compound	space group	system	theory	remark	result
F-terminated Si(100)-(2×1), one F per dimer atom	-	etch step F2(g) → F (on a further Si) + F (on its neighbour Ge and a further Si), with the surface's Ge-Si parted (the first reaction of F2 near the Si-Ge dimer bond of (*Ge)2(*GeF)SiF; Ge in place of three of the site's Si neighbours), 1.18 nm² supercell	HSE06-D3(BJ)//r2SCAN+rVV10	not checked against measurements	adsorption energy of the unreacted molecule (negative = exothermic) 0.01 eV; ΔE_rxn (separated reactants → product) -5.52 eV
gaseous Re(O)H	-	name: hydridooxorhenium	PBE0-D3(BJ)//ωB97X-D3(BJ)	the singlet is spin-contaminated, so the true gap is probably about twice this; a ground state's spin is unsure	E(singlet) − E(triplet) 0.19 eV
OH⁻-mediated Si–O bond scission in the SiO2 model cluster SiF3-OSi(OH)2F in water	-	associative pathway, 3 additional explicit waters, etchant concentration 1 mol/L	ωB97M-V/SMD//B3LYP-D4	this method missed its lab check	ΔG(separated reactants → reactant complex) at 25 °C -33.5 kJ mol⁻¹; ΔG of the first intermediate (adduct) vs. separated reactants at 25 °C -37.5 kJ mol⁻¹; free energy at 25 °C of the second activated complex (2 hydrogen transfers) relative to the sum of the individual reactant free energies -37.0 kJ mol⁻¹; ΔG(separated reactants → adduct Int2) at 25 °C -98.0 kJ mol⁻¹; relative Gibbs energy of the third transition state (Si-O bond formation, 25 °C, separated reactants = 0) -59.6 kJ mol⁻¹; Gibbs energy of the third reaction intermediate (adduct) minus the summed Gibbs energies of the individual reactants at 25 °C -69.9 kJ mol⁻¹
interstitial O in loosely packed, low-density amorphous InGaZnO4 (5.24 g/cm³)	-	at a site where it rests at charge 0 as a peroxide ion, with O bonded to Ga at 1.86 Å, In at 2.18 Å, and O bonded to Zn at 2.02 Å, In at 2.18 Å, Fermi level at the conduction band minimum, against ½O2	DD-PBE0	a learned potential made the glass; not checked against measurements, and a related check on crystals missed; a single hole may be bound too weakly; one site in one model	E^f (q = -1) -0.21 eV
O-terminated TiN(111) with 1 ML O on the sites of the next N layer and H on 1/3 of the O atoms	-	WF6 adsorbed, supercell area 0.93 nm², p_gas = 10 Pa	transition-state theory on r2SCAN+rVV10	not checked against measurements; crowded by its periodic images; the adsorbed molecule is an ion	log10 of the equilibrium fractional coverage by the intact molecule at 250 °C, ignoring reactions -2.7
isolated neutral Cr–Se diatomic system	-	pair energy minus the sum of the isolated-atom energies, lowest state found	scalar-relativistic CCSD(T)	not checked against measurements	pair interaction energy at an interatomic distance of 1.5 Å 9.411 eV; pair interaction energy at an interatomic distance of 1.6 Å 4.820 eV; pair interaction energy at an interatomic distance of 1.8 Å -0.230 eV
monoclinic HfO2	P21/c	interstitial H, charge -1, no free-carrier scattering, averaged over directions	r2SCAN + T-matrix and Boltzmann transport	this method missed its lab check on dopants that give free carriers; the defect's scattering is probably a little low; the host's anharmonic force constants fit less well than usual	lattice heat conductivity for 1 × 10¹⁷ defects per cubic centimetre at 300 K 13.0 W m-1 K-1; phonon thermal conductivity at 300 K and a defect density of 1 × 10¹⁸ cm⁻³ 13.0 W m-1 K-1; lattice thermal conductivity κ_l (300 K, 1e19 defects/cm³) 12.8 W m-1 K-1; κ_latt(300 K) at a defect concentration of 1×10²⁰ cm⁻³ 11.5 W m-1 K-1; κ_L at 300 K with 1 × 10²¹ defects/cm³ 7.13 W m-1 K-1
CH3C(C)CH* dissociation into CH3CC* and CH* on the Al/Ni-terminated NiAl(110) surface	-	-	rev-vdW-DF2	not checked against measurements	reaction energy with each species adsorbed separately 0.16 eV
Gd,Sc-codoped polar orthorhombic (Pca2_1) HfO2 with Gd on 6.25% and Sc on 6.25% of the cation sites and compensating vacancies on 3.12% of the O sites	-	no applied stress, one quasirandom Hf28Gd2Sc2O62 supercell, single-domain homogeneous reversal by way of the T phase (P4_2/nmc)	DFT (LDA)	not checked against measurements	ferroelectric switching barrier 39.0 meV per formula unit; energy of the polarization-reversed state with respect to the starting state, for a fixed dopant arrangement 20.9 meV per formula unit; half of the polarisation reversal 2P_s along the c-axis 46.8 μC/cm2
anatase TiO2	I41/amd	F_O–N_O, charge 0, atom: Ti with 4 O at 1.82 to 2.09 Å, 1 N at 1.91 Å and 1 F at 2.08 Å, 1.9 Å from the defect	PBEsol ΔSCF on r2SCAN geometries	such values missed their lab check, which had only other elements	Ti 2p XPS chemical shift relative to the defect-free host -0.61 eV
adsorbed F atom on F-precovered Mo(321), precoverage 10.8 × 10¹⁴ cm⁻²	-	supercell area of 1.11 nm²	RPBE//rev-vdW-DF2	the same calculation in rev-vdW-DF2 missed its lab check on clean surfaces	binding energy to the surface (negative if bound) -3.91 eV; coverage-induced change in adsorption energy from the clean surface (positive if weaker) 1.44 eV
an O vacancy in amorphous In-Ga-Zn oxide (In:Ga:Zn = 1:2:1)	-	-	DD-PBE0 + transition-state theory with r2SCAN prefactors	a learned potential made the glass; not checked against measurements	standard deviation across samples of the Arrhenius activation energy of defect diffusion, charge state +2, 100 to 400 °C 0.26 eV
slab of Si0.5Ge0.5(100)-(2×1) with each dimer atom's dangling bond saturated by one Cl and a further 19.6 O atoms adsorbed per nm²	-	removal of one surface atom as GeO(g), 1.23 nm² supercell	r2SCAN+rVV10	not checked against measurements; a rebuilt layer, which a real surface needn't reach; an upper bound; one random arrangement of the alloy	lowest removal energy found among the sites, with any ligands supplied by the surface 2.84 eV
gaseous HCS	-	name: thioformyl radical	PBE0-D3(BJ)//ωB97X-D3(BJ)	-	AIE 7.83 eV
bare CoSi2(111), ending in a Si-Co-Si trilayer	-	C atom (bonded to O and Mo; one of 5 alike) of intact adsorbed Mo(CO)6, coverage 0.91 per nm²	r2SCAN+rVV10	at best metastable, as a reacted form is lower	length of the C–O bond 1.15 Å; length of the C–Mo bond 2.08 Å; vertical distance above the highest heavy atom of the adsorbate-free surface 2.5 Å
alpha-quartz SiO2	-	point defect P_O, charge -1, atom: O with 2 Si at 1.59 to 1.64 Å, 3.0 Å from the defect	DFT-r2SCAN	-	ground-state q_Bader(O) -1.63 e; change in O Bader charge relative to the perfect crystal -0.01 e
wurtzite GaN	P63mc	Ag on Ga's site, charge -2, no free-carrier scattering, 1e20 defects/cm³	HSE06 (partly with r2SCAN force constants) + T-matrix and Boltzmann transport	the same calculation in r2SCAN missed its lab check on dopants that give free carriers; the defect's scattering is probably a little low	300 K lattice thermal conductivity k_⊥c 97.6 W m-1 K-1; κ_L ∥ c at 300 K 92.8 W m-1 K-1
Ru(0001), with a quarter layer of O in hcp hollows (2×2)	-	C atom (bonded to 3 F and C; one of 2 alike) of intact adsorbed hexafluoroacetylacetone (enol), coverage 0.99 per nm²	RPBE ΔSCF on r2SCAN+rVV10 geometries	its lab check passed, but had no case like this	C 1s BE (vs. E_F, one-point calibration to experiment) 291.01 eV
hexagonal wurtzite GaN(0001) slab between the N-terminated (111) surfaces of two TaN electrodes shorted together	-	film: 8 cation layers, single domain, electrodes: cubic (B1) TaN strained to film, interfaces: abrupt	r2SCAN+rVV10	not checked against measurements	second in-plane principal strain ε_2 of the electrode lattice-matched to the film (tension positive) 2.5 %; upper principal value of the electrode's lattice-mismatch strain when fitted to the film (positive if stretched) 2.5 %
zinc-blende ZnS(110), with one H2S for each top Zn, a third of them split into SH and H	-	N atom (in C6H18HfN3; bonded to 2 C and Hf; one of 3 alike) of the adsorbed product of the step S-H* + Hf(NMe2)4 → S-Hf(NMe2)3* + HNMe2, at a coverage of 0.82/nm²	PBEsol ΔSCF on r2SCAN+rVV10 geometries	not checked against measurements; the surface is metastable, as it has a lower form; the product may have lower forms	N 1s ΔBE (ref.: N bound to 2 C and 1 Hf in gaseous Hf[N(CH3)2]4) -0.68 eV
midpoint of the 1/6[11-2](111) slip path in a random fcc Cu0.833Ni0.167 alloy	-	before any segregation	DFT-r2SCAN	rough	fault-normal expansion 0.06 Å
pristine Cu(111) surface	-	reaction Et* → CH2=CH2* + H* (ligand's decomposition on a metal; following C2H6 → Et* + H), 0.88 nm² supercell	rev-vdW-DF2//r2SCAN+rVV10	not checked against measurements	reaction energy (negative = exothermic) 0.33 eV; reaction energy for forming the product at the most favourable site found 0.10 eV
gas-phase EI fragmentation pathway MoH2Cl3 + e⁻ → MoHCl3 + H⁺ + 2e⁻	-	-	B2GP-PLYP-D3(BJ)//ωB97X-D3(BJ)	not checked against measurements	thermodynamic energy threshold E_thr at 0 K 15.44 eV
CH3NH2* → CH2NH2* + H* on Al/Co-terminated CoAl(110)	-	-	harmonic transition-state theory on optB88-vdW//rev-vdW-DF2	the same calculation in rev-vdW-DF2 missed its lab check on barriers	log10 of the forward rate constant in s⁻¹ at 200 °C 4.6; log10 of the forward rate constant in s⁻¹ at 300 °C 6.0; log10 of the forward rate constant in s⁻¹ at 400 °C 7.0; log10 k_b (s⁻¹ per site, unit coverages) at 300 °C 4.5; log10 γ at 300 °C, γ = reaction probability per gas-surface collision -2.0